Simulation summary

| Crystal | Symmetry | Functional | Hill-averaged shear modulus GH [GPa] | Hill-averaged Young's modulus [GPa] | Poisson's ratio (Voigt–Reuss–Hill average) | Aggregate compressional wave velocity VP [km s⁻¹] | Aggregate shear-wave velocity VS [km s⁻¹] |
|---|---|---|---|---|---|---|---|
| monoclinic C4CaCdN4S4 | C2 | DFT-PBEsol | 5.74 | 14.57 | 0.269 | 2.767 | 1.555 |